{"formula": "C5H18N2O21Se6V3", "sg": "P1", "xc": "r2SCAN+U+rVV10", "second-order elastic constant C44 [GPa]": 11.3, "second-order elastic constant C55 [GPa]": 15.9, "second-order elastic constant C66 [GPa]": 20.7, "second-order elastic constant C14 [GPa]": 0.2, "second-order elastic constant C15 [GPa]": 1.8, "second-order elastic constant C16 [GPa]": 3.7}
{"formula": "CoLa7Cl12", "sg": "R-3", "xc": "r2SCAN+rVV10", "La–Co nearest-neighbor distance [Å]": 2.75, "La–Cl nearest-neighbor distance [Å]": 2.82}
{"formula": "Zn6Hf6O", "sg": "Fd-3m", "xc": "r²SCAN", "partial DOS of Hf 5d states at EF per eV and Hf atom": 1.41, "partial DOS of Zn 3d states at EF per eV and Zn atom": 0.029, "partial DOS of O 2p states at EF per eV and O atom": 0.026}
{"formula": "IrRuO4", "sg": "Cmmm", "xc": "r²SCAN", "elastic shear modulus [GPa]": 107, "E [GPa]": 284, "lateral contraction ratio ν": 0.33, "ρ_calc [g cm⁻³]": 9.39, "bulk modulus [GPa]": 278, "A^U": 3.4}
{"formula": "BiPO4", "sg": "P21/m", "xc": "r²SCAN", "energy separation between the two highest valence bands [eV]": 0.00}
{"formula": "EuNO5H2", "sg": "P21", "xc": "r2SCAN+rVV10 shifted to the HSE06 gap", "n(0)": 1.76, "high-frequency dielectric constant": 3.11, "optical constant n at 589 nm": 1.80, "long-wavelength birefringence": 0.117, "Δn(589 nm)": 0.120, "Abbe no.": 27}
{"formula": "C36H34N2", "sg": "P-1", "xc": "HSE06", "calculated band gap [eV]": 2.9}
{"formula": "C21H12F3NO3", "sg": "P-1", "xc": "r2SCAN+rVV10", "mean Bader effective charge QB of C [e]": 0.26, "mean Bader effective charge QB of H [e]": 0.13, "mean Bader effective charge QB of O [e]": -1.20, "mean Bader effective charge QB of N [e]": -1.34, "mean Bader effective charge QB of F [e]": -0.68}
{"formula": "AgNa2P2O7", "sg": "C2/c", "xc": "r2SCAN shifted to the HSE06 gap", "index of refraction at 589 nm approximately perpendicular to the bc-plane": 1.83, "refractive index for 589 nm light polarised parallel to the b-axis": 1.90, "refractive index at 589 nm at 8° to the c axis": 1.94}
{"formula": "GaLiCs2As2", "sg": "Ibam", "xc": "r2SCAN+rVV10", "Vzz at the Cs nucleus [×10²¹ V/m²]": -2.83, "asymmetry parameter η of the Cs EFG tensor": 0.25, "Cs quadrupolar coupling magnitude [MHz]": 0.235, "frequency of the uppermost Cs NQR line [MHz]": 0.050, "Vzz at the Li nucleus [×10²¹ V/m²]": 0.132, "asymmetry parameter η of the Li EFG tensor": 0.37}
{"formula": "marcasite-type OsSb2", "xc": "r²SCAN", "hole effective mass along the a axis [m_0]": 0.39, "b-axis hole effective mass [m_0]": 0.50, "hole effective mass along the c axis [m_0]": 0.82}
{"formula": "elpasolite LaLiCs2Cl6", "xc": "r2SCAN+rVV10", "occupied Cl 3p band center relative to the valence band maximum [eV]": -0.96}